Simulation summary

## HfO2 (Pca2_1), Ta–Sr defect pair (Ta_{Hf}–Sr_{Hf}), ground-state configuration in each charge state
HSE06 results
remark: the supercell may bias an open shell's anisotropy; not checked against measurements
lowest eigenvalue of the elastic dipole tensor in charge state -2, with the Fermi level at the VBM (positive for lattice expansion): 11.8 eV
elastic dipole P_mid (intermediate eigenvalue, positive for outward expansion of the crystal), charge -2, E_F = VBM: 20.1 eV
elastic dipole tensor, max. principal value (q = -2, E_F at VBM, > 0 for expansion): 25.0 eV

## wurtzite GaN (P63mc), Cd on Ga's site next to interstitial Ga, in its lowest form at each charge
DD-r2SCAN results
remark: not checked against measurements
algebraically smallest eigenvalue of P_ij, the elastic dipole tensor, in the 0 charge state (positive if the crystal expands): 22.2 eV
second-largest principal component of the elastic dipole tensor for charge state 0 (positive if the defect expands the lattice): 27.9 eV
maximum eigenvalue of the elastic dipole tensor P_ij for q = 0 (positive = expansive): 48.3 eV

## 4H-CSi, Ga–F defect pair (Ga_{Si}–F_{C}), ground-state configuration in each charge state
DD-r2SCAN results
remark: not checked against measurements
lowest eigenvalue of the elastic dipole tensor in charge state +2, with the Fermi level at the VBM (positive for lattice expansion): 6.3 eV
elastic dipole P_mid (intermediate eigenvalue, positive for outward expansion of the crystal), charge +2, E_F = VBM: 11.7 eV
elastic dipole tensor, max. principal value (q = +2, E_F at VBM, > 0 for expansion): 12.6 eV

## sapphire (Al2O3), O–Ga defect pair (O_{i}–Ga_{Al}), ground-state configuration in each charge state
HSE06 results
remark: the supercell may bias an open shell's anisotropy; not checked against measurements
lowest eigenvalue of the elastic dipole tensor in charge state +1, with the Fermi level at the VBM (positive for lattice expansion): 14.3 eV
elastic dipole P_mid (intermediate eigenvalue, positive for outward expansion of the crystal), charge +1, E_F = VBM: 17.0 eV
elastic dipole tensor, max. principal value (q = +1, E_F at VBM, > 0 for expansion): 29.0 eV